Crystal & Case & Method & Remark & Result \\
\hline
HfO2/Ge(001) & Hf atom (bonded to 7 O at 1.97 to 2.82 Å and 1 Cl at 3.03 Å; bonded to the added Cl; 2.0 Å into the amorphous HfO2 from the interface) at a Ge dangling bond (backed by three Ge) with added Cl (charge 0; 0.2 Å into the amorphous HfO2 from the interface) in a stack & r²SCAN ΔSCF on HSE06 geometries & atoms' shifts narrowly missed their lab check; one small model of the interface; includes a wider rearrangement of the stack; the frozen core made Hf's shifts 21% too large in test molecules & ΔBE (Hf 4f, same atom, with defect minus without) 0.12 eV \\
amorphous HfO2 film on amorphous In3GaZn2O8 & Hf atom (bonded to 5 O at 1.90 to 2.12 Å; 2.2 Å from the defect's centre; 1.6 Å into the amorphous HfO2 from the interface) at an O vacancy (charge +2; 0.5 Å into the amorphous In3GaZn2O8 from the interface) in a stack & PBEsol ΔSCF on HSE06 geometries & atoms' shifts narrowly missed their lab check; one small model of the interface; includes a wider rearrangement of the stack; the frozen core made Hf's shifts 21% too large in test molecules & ΔE_B(Hf 4f) referenced to the average line position inside the a-HfO2 layer without the defect 0.23 eV; ΔE_init(Hf 4f) relative to the mean binding energy inside defect-free a-HfO2 0.15 eV; final-state contribution to the Hf 4f core-level shift relative to the mean line inside defect-free amorphous HfO2 0.08 eV \\
amorphous HfO2 film on amorphous InGa3Zn2O8 & Hf atom (bonded to 6 O at 2.04 to 2.21 Å; 4.6 Å from the defect's centre; 0.1 Å into the amorphous InGa3Zn2O8 from the interface) at an O vacancy with added N (charge +5; 0.3 Å into the amorphous InGa3Zn2O8 from the interface) in a stack & HSE06 ΔSCF & atoms' shifts narrowly missed their lab check; one small model of the interface; includes a wider rearrangement of the stack; atoms move off their sites; the frozen core made Hf's shifts 21% too large in test molecules; includes this model's interface dipole & ΔE_B(Hf 4f) referenced to the average line position inside the a-HfO2 layer without the defect 0.69 eV \\
monoclinic HfO2(001) slab supported on non-crystalline SiO2 & Hf atom (bonded to 6 O at 2.03 to 2.15 Å; 2.3 Å from the defect's centre; 6.2 Å into the monoclinic HfO2 from the other interface) at an O vacancy (charge +2; 5.9 Å into the monoclinic HfO2 from the interface) in a stack & r²SCAN ΔSCF on HSE06 geometries & atoms' shifts narrowly missed their lab check; one small model of the interface; the frozen core made Hf's shifts 21% too large in test molecules & Hf 4f core-level shift relative to the mean binding energy inside the defect-free monoclinic HfO2 0.48 eV \\
amorphous HfO2 on amorphous InGaZn4O7 & Hf atom (bonded to 6 O at 1.91 to 2.41 Å; 4.2 Å from the defect's centre; 4.1 Å into the amorphous HfO2 from the interface) at an O vacancy with added H (charge +3; 5.1 Å into the amorphous HfO2 from the interface) in a stack & HSE06 ΔSCF & atoms' shifts narrowly missed their lab check; one small model of the interface; includes a wider rearrangement of the stack; atoms move off their sites; the passivant doesn't stay bonded at the defect; the defect has rebonded away from its first site; the frozen core made Hf's shifts 21% too large in test molecules & ΔBE (Hf 4f, same atom, with defect minus without) 0.38 eV \\
amorphous HfO2 on amorphous InGaZnO4 & Hf atom (bonded to 6 O at 1.98 to 2.34 Å; 2.3 Å from the defect's centre; 0.8 Å into the amorphous HfO2 from the interface) at an O vacancy (charge 0; 1.9 Å into the amorphous HfO2 from the interface) in a stack & HSE06 ΔSCF & atoms' shifts narrowly missed their lab check; one small model of the interface; includes a wider rearrangement of the stack; atoms move off their sites; the carrier is trapped on other atoms nearby; the frozen core made Hf's shifts 21% too large in test molecules & ΔBE (Hf 4f, same atom, with defect minus without) -0.23 eV \\